Q: What does HSE06, with r²SCAN's spin-orbit correction give for scandium molybdenum oxide (Sc2MoO6) (P42/mnm, tetragonal)?
A: The calculated photodiode band gap is 3.06 eV.

Task: estimate the r²SCAN+rVV10 result for the (102) surface plane of ordered FeGe0.5Si0.5 (P4/mmm, tetragonal) (spin-restricted).
Answer: surface energy 1.73 J/m^2

Task: estimate the HSEsol result for LiInGe2Se6 (Cc).
Answer: static dielectric constant κ 8.9

Task: estimate the r²SCAN+rVV10 result for the (11-20) surface plane of holmium rhodium germanide (HoRh3Ge7) (R-3c, rhombohedral).
Answer: work function Φ 4.65 eV

Q: What does HSE give for cesium platinum oxide (CsPt4O8) (C2/m, monoclinic)?
A: The net spin moment is 0.00 μB per atom.

Q: What does r²SCAN give for Ag2In2GeS6 (Cc)?
A: The ρ is 4.54 g cm⁻³, the E_compound − E_competing phases is 0 meV/atom and the cohesive energy per atom is 3.45 eV/atom.
In the lab, it shows a density of 4.6604 g/cm³ (monoclinic, calculated from X-ray cell, X-ray diffraction).

Task: estimate the HSE06 with spin-orbit coupling where it matters, at 300 K result for CdIn3AsTe4 (P1, triclinic).
Answer: electron density-of-states effective mass (HSE06) 0.10 m₀

Task: estimate the r²SCANh result for strontium tungsten oxide (Sr3W2O9) (C2/c, monoclinic).
Answer: net spin moment 0.00 μB per atom

Q: What does r²SCAN give for Ca3Al2O6 (I4/mmm)?
A: The r2SCAN-BTE κl ∥ a at 600 K is 4.84 W/mK, the b-axis κl at T = 600 K obtained by solving the BTE with the r²SCAN functional is 4.84 W/mK, the lattice thermal conductivity along the c axis at 600 K (BTE, r2SCAN) is 2.67 W/mK, the thermal-conductivity-weighted median phonon mean free path at 600 K from r2SCAN BTE calculations is 1.9 nm, the r2SCAN-BTE orientationally averaged lattice thermal conductivity at 600 K in the isotopically pure limit is 4.12 W/mK and the fractional four-phonon contribution to the inverse lifetime of heat-carrying phonons at 600 K from Boltzmann transport theory at the r2SCAN level is 19.0 %.

Q: What does HSE give for AgCuHgGeS4 (I-4, tetragonal)?
A: The calculated bandgap energy is 1.36 eV.

Q: What does r²SCAN give for platinum silver antimonide (Pt7AgSb2) (I4/mmm, tetragonal)?
A: The average volume per atom is 17.9 Å³/atom.

Q: What does HSE06+D3 give for zirconium diselenide (P-3m1, trigonal) (remark: without LO-TO splitting)?
A: The highest optical phonon frequency at Γ is 268 1/cm.